formula	symmetry	system	theory	result
RuIrPtNiAl4	Pmmm	-	PET-OMat-S (machine-learned potential)	Hill-averaged shear modulus GH 85.02 GPa; Young's modulus (Voigt–Reuss–Hill average) 222.1 GPa; highest Γ-point phonon frequency of the simulation cell 426.4 1/cm; alloy formation enthalpy from the Pmmm parent compounds RuPt2NiAl4 and RuIr2NiAl4 5.629 meV atom⁻¹; Poisson's ratio (Voigt–Reuss–Hill average) 0.306; polycrystalline longitudinal elastic wave velocity vl 5.483 km/s
ordered Sc0.5In0.5N	R-3m	-	PET-OMat-S (machine-learned potential)	mean atomic volume 12.3 Å³ per atom
fluorite-type platinum dialuminide(111) surface	Fm-3m	13.6-Å-thick slab	PBEsol	density of states N(E) averaged over approximately EF ± 0.2 eV 0.454 states/eV per atom
zirconium titanium indium nitride ZrTiInN	P-6m2	-	PBE	elastic constant C33 229.1 GPa; elastic constant C44 86.26 GPa
hexagonal BaTiO3	P63/mmc	Fe substituting for Ti (site 2 of 2), 1 in 6	PBE	substitutional energy 6.48 eV
hexagonal nickel selenide(10-10) surface	-	12.5-Å-thick slab	LDA	vacuum work function 5.25 eV
EuSrAsI(11-20) surface	R3m	4.5-Å-thick slab	PBEsol	maximum atom-resolved spin moment 6.658 μ_B
Ge3Sn3N8	R-3m	Bi substituting for Sn, 1 in 6	SevenNet-l3i5 (machine-learned potential)	substitutional energy 2.74 eV